First-principles data

Formula; Space group; Theory; Result
Zr3Pd12In; P4/mmm; r²SCAN; "ε2^inter(0.5 eV) 20; ε2^inter(0.75 eV) 16; ε2^inter(1 eV) 16; ε2^inter(1.25 eV) 22; ε2^inter(1.5 eV) 28; ε2^inter(2 eV) 44"
Sc4Cu2AgGa; R-3m; r²SCAN; density of states at the Fermi level 0.67 per eV per atom